Compound; Symmetry; Method; Average Bader volume per Ba atom [Å^3]; Average Bader volume per Ta atom [Å^3]; Average Bader volume per Si atom [Å^3]; Average Bader volume per O atom [Å^3]
Ba₃Ta₆Si₄O₂₆; P-62m; r2SCAN meta-GGA; 23.0; 9.0; 2.8; 15.3